{"formula": "rhombohedral Si₅CGe₄", "sg": "R3m", "case": "+2% uniaxial strain along [1-100]", "xc": "PET-OMAD-S (machine-learned potential)", "E_strain [meV/atom]": 2.890, "uniaxial stress (tension positive) [GPa]": 2.380}
{"formula": "WSSe", "case": "atomically thin sheet, +1.5% biaxial strain in its plane", "xc": "MS2", "E_strain [meV/atom]": 6.787, "average in-plane stress (tensile positive) [N/m]": 2.418}
{"formula": "orthorhombic Pb₃Se₂Te", "sg": "Immm", "case": "-1.6% uniaxial strain along [010]", "xc": "PET-OMat-S (machine-learned potential)", "E_strain [meV/atom]": 2.650, "uniaxial stress (tension positive) [GPa]": -1.716}
{"formula": "CoAgCuAl", "sg": "I-4m2", "case": "+2% biaxial strain in the (001) plane, other dimensions held", "xc": "EAM (force field)", "E_strain [meV/atom]": 9.801, "average of the two in-plane principal stresses (tension taken as positive) [GPa]": 5.293}